Computed values

decomposition of adsorbed COH to adsorbed OH and adsorbed atomic carbon over the Ni-terminated (100) surface of δ-Ni2Si (lattice constants b < a < c) by RPBE//rev-vdW-DF2 => reaction barrier measured from the adsorbed reactant 1.18 eV
decomposition of adsorbed CHNC to adsorbed CH and adsorbed CN on the Mo(111) surface by rev-vdW-DF2 (remark: this method missed its lab check) => reaction barrier measured from the adsorbed reactant 0.66 eV
CH3C(C)C(CH)CH3_ads → CH3C(C)CCH3_ads + CH_ads step on the Ru/Si-terminated surface of CsCl-type RuSi(110) by r2SCAN+rVV10//rev-vdW-DF2 (remark: the same calculation in rev-vdW-DF2 missed its lab check) => reaction barrier measured from the adsorbed reactant 1.52 eV
elementary step SiF2CH3* + * → SiFCH3* + F* on TaSi2(10-12) with Si termination by r2SCAN+rVV10//rev-vdW-DF2 (remark: the same calculation in rev-vdW-DF2 missed its lab check; the saddle has no imaginary mode on a rigid slab; the top lies below the separated reactants or products) => reaction barrier measured from the adsorbed reactant 0.18 eV
the reaction SiCl2SiCl3* → SiCl3* + SiCl2* on Si-terminated Mo3Si(110) by rev-vdW-DF2 (remark: this method missed its lab check) => reaction barrier measured from the adsorbed reactant 0.37 eV
acetylacetonate-loss step Al(C5H7O2)Cl2* → AlCl2* + C5H7O2* on RhAl(110) (mixed Al/Rh termination), acac: acetylacetonate by RPBE//rev-vdW-DF2 (remark: DFT didn't follow the whole path; the reactant is unbound in this method, so this means little) => reaction barrier measured from the adsorbed reactant 0.80 eV
reaction CN* → C* + N* on Si-terminated PtSi(011) (axes b < a < c) by RPBE//rev-vdW-DF2 (remark: the surface itself rearranges; a much lower path may exist) => reaction barrier measured from the adsorbed reactant 4.02 eV
elementary step CCCC* → 2C2* on Al3Sc(111) (Al/Sc-terminated) by RPBE//rev-vdW-DF2 => reaction barrier measured from the adsorbed reactant 1.11 eV
elementary step CH3NC(CH3)NCH2* + * → CH3NC(CH3)NCH* + H* on Ir(111) by rev-vdW-DF2 (remark: this method missed its lab check) => reaction barrier measured from the adsorbed reactant 0.79 eV, apparent activation energy relative to the gas-phase reactant -2.53 eV
the reaction CH3N(CH2)CH2O* → CH3N(CH2)CHO* + H* on Cu(111) by r2SCAN+rVV10//rev-vdW-DF2 (remark: the same calculation in rev-vdW-DF2 missed its lab check) => reaction barrier measured from the adsorbed reactant 0.67 eV
surface reaction cyclo[CH(SiCl2)CHCHCHCH](ads) → Cp(ads) + SiCl2(ads) on Si-terminated TiSi(210) (b < c < a setting) by rev-vdW-DF2 (remark: this method missed its lab check; the saddle has no imaginary mode on a rigid slab; the saddle is mainly another motion than the bond's breaking) => reaction barrier measured from the adsorbed reactant 0.33 eV
reaction BC* → B* + C* on Si-terminated IrSi(011) (axes b < a < c) by RPBE//rev-vdW-DF2 (remark: the surface itself rearranges) => reaction barrier measured from the adsorbed reactant 1.49 eV
the reaction CH3CH(CH2)NCHCNC(CH2)CH2* → CH3CH(CH)NCHCNC(CH2)CH2* + H* on Ni(111) by optB88-vdW//rev-vdW-DF2 (remark: the same calculation in rev-vdW-DF2 missed its lab check) => reaction barrier measured from the adsorbed reactant 0.50 eV
the reaction Al(CH3CH(CH2)CH3)(Me-amd)* → Al(CH3CH(CH2)CH3)* + Me-amd* on Al/Ni-terminated NiAl(110), Me-amd: N,N'-dimethylacetamidinate by RPBE//rev-vdW-DF2 (remark: the saddle has no imaginary mode on a rigid slab) => reaction barrier measured from the adsorbed reactant 0.81 eV
reaction Ni(CH2CCH2)* → Ni* + CH2CCH2* on Si-terminated NiSi2(111) by r2SCAN+rVV10//rev-vdW-DF2 (remark: the same calculation in rev-vdW-DF2 missed its lab check; the saddle has no imaginary mode on a rigid slab) => reaction barrier measured from the adsorbed reactant 0.31 eV
elementary step CHNH* + * → HCN* + H* on W(110) by rev-vdW-DF2 (remark: this method missed its lab check) => reaction barrier measured from the adsorbed reactant 1.00 eV
the reaction RuO(Cp)* → RuO* + (Cp)* on Ru(10-11) by optB88-vdW//rev-vdW-DF2 (remark: the same calculation in rev-vdW-DF2 missed its lab check; DFT didn't follow the whole path) => reaction barrier measured from the adsorbed reactant 0.71 eV
AlClI* → AlCl* + I* on Al/Ir-terminated IrAl(110) by RPBE//rev-vdW-DF2 (remark: DFT didn't follow the whole path) => reaction barrier measured from the adsorbed reactant 0.18 eV
reaction Ti(Cp)* → Ti* + (Cp)* on Si/Ti-terminated C54-TiSi2(131) (axes a < b < c) by r2SCAN+rVV10//rev-vdW-DF2 (remark: the same calculation in rev-vdW-DF2 missed its lab check; a much lower path may exist) => reaction barrier measured from the adsorbed reactant 1.93 eV
fragmentation of surface-bound Mo(NH3)(CO)2 into surface-bound Mo(CO)2 and NH3 on the (001) face of beta-Mo2N terminated by molybdenum and nitrogen by RPBE//rev-vdW-DF2 (remark: the surface itself rearranges) => reaction barrier measured from the adsorbed reactant 1.08 eV
CH3* dissociation to CH2* and H* on the Rh(111) surface at a precoverage of 6.0 CH3 nm⁻², slab cell with a surface area of 1.01 nm² by r2SCAN+rVV10//rev-vdW-DF2 (remark: the same calculation in rev-vdW-DF2 missed its lab check on clean surfaces' barriers; the search may have missed a lower arrangement of the layer; the slab's lower magnetic state isn't used) => reaction barrier measured from the adsorbed reactant 0.50 eV, reverse activation barrier from the separately adsorbed products 0.59 eV, change in transition-state energy from the clean surface, with both energies relative to the gas 0.28 eV
the reaction AlF2I* → AlFI* + F* on Al-terminated Al3Ta(110) by RPBE//rev-vdW-DF2 => reaction barrier measured from the adsorbed reactant 0.72 eV, apparent activation energy relative to the gas-phase reactant -1.04 eV
surface reaction CNH_ads → NH_ads + C_ads at the Al-terminated (100) surface of RuAl by r2SCAN+rVV10//rev-vdW-DF2 (remark: the same calculation in rev-vdW-DF2 missed its lab check) => reaction barrier measured from the adsorbed reactant 1.24 eV
the reaction SiHF* → SiF* + H* on Mo/Si-terminated tetragonal MoSi2(110) by r2SCAN+rVV10//rev-vdW-DF2 (remark: the same calculation in rev-vdW-DF2 missed its lab check) => reaction barrier measured from the adsorbed reactant 0.74 eV